Computed values

According to r2SCAN+rVV10//rev-vdW-DF2, the reaction TiCpCl3* → Ti(cyclo[CCHCHCHCH])Cl3* + H* on Al-terminated γ-TiAl(110) precovered with 3.7 CH3CH(CH2)CH3 per nm² (1.37 nm² cell) (remark: the same calculation in rev-vdW-DF2 missed its lab check on clean surfaces' barriers; the surface itself rearranges; the energy of spin polarization is rev-vdW-DF2's; the layer rearranges into a higher form than its reference, and a lower one may exist; may include a further rebuilding of the surface; the slab's lower magnetic state isn't used; it binds differently on the clean surface) has a coverage-induced shift of the transition-state energy from its clean-surface value, both relative to the gas phase of 1.19 eV.

At the GGA-PBEsol level, the band of the wag of CH2 bonded to C and Ir (one mode per cell) at the reacting site after the step Ru(EtCp)2 → C14H17Ru* + H* (Ru(EtCp)2 dissociates at a C-H bond of an ethyl's CH3) on Ir(111), with a quarter layer of O in fcc hollows (2×2) (A_cell = 1.0 nm²) (remark: not checked against measurements; the product may have lower forms) shows an IR intensity per cell with the field normal to the surface of 0.0 km/mol.

According to RPBE//rev-vdW-DF2, CoCl adsorbed on Co/Si-terminated CoSi(100) precovered with 6.8 CH3 per nm² (1.17 nm² cell) (remark: the same calculation in rev-vdW-DF2 missed its lab check on clean surfaces; the layer rearranges into a higher form than its reference, and a lower one may exist) has a formation energy referenced to solid Co and gas-phase HCl and H2 of -0.09 eV and a shift in adsorption energy vs. the clean surface (positive if weaker) of 0.50 eV.

At the r2SCAN+rVV10 level, a Ga dangling bond (backed by three N) near the interface of SiO2 on the polar faces of Al0.25Ga0.75N (0.6 Å into the Al0.25Ga0.75N from interface 1, the metal face, (0001), of Al0.25Ga0.75N against SiO2, total charge 0, reaction: among the atoms of Ga• + HF, a step that breaks F-H and forms Al-F and O-H) (remark: one path at one site in one model; an end point may not be fully relaxed; not checked against measurements) shows an initial-state energy relative to the isolated neutral dangling bond and gas-phase HF of -0.79 eV.

At the ωB97M-V/SMD//B3LYP-D4 level, the first transition state in the aqueous cleavage of the Si-Si bond of SiF2-Si on an edge of a ten-atom cage cut from silicon and capped with H, as on a (100) face (a cluster model of silicon) by water (helped by NH3) (3 further explicit waters, etchant at 1 mol/L, associative path; at this point: Si-O forms) shows a Wiberg bond order between the central Si and the leaving Si of 0.92, an IAO atomic charge at the Si centre of 1.18 e, an IAO charge on the leaving Si of -0.02 e and a WBI(Si–O, forming) of 0.22.

At the PBE0-D3(BJ)/SMD//B3LYP-D4 with no outer waters and a literature proton hydration energy level, the formation of neutral [Pt(SO4)(H2O)3] and H⁺ from the [Pt(HSO4)(H2O)3]⁺ cation in water (ligand, in any protonation state: sulfate) (remark: the same calculation in ωB97M-V/SMD missed its lab check; the method's mean absolute error on like measurements is 4.1 log units) shows a negative base-10 logarithm of the acid dissociation constant at 25 °C of -6.1.

According to DD-PBE0 on r2SCAN+rVV10 geometries, rock-salt MgO with 4 Y for Mg and 2 Mg vacancies in 16 formula units (lowest arrangement found, stress-free, space group C2) (remark: not checked against measurements) has a computed bandgap energy of 6.61 eV.

At the RPBE on rescaled r2SCAN geometries level, an isolated 0.41 nm thick (100) slab of Ta2Si (ditantalum silicide) [#140] (atomic layers: 4, termination: Si on both faces) (remark: not checked against measurements) shows an energy per atom relative to the bulk crystal at 0 K (excess atoms referenced to diamond-structure Si) of 1.004 eV per atom and a nominal-area surface energy γ (0 K, excess atoms at the chemical potential of bulk Si in the diamond structure) of 2.03 J/m2.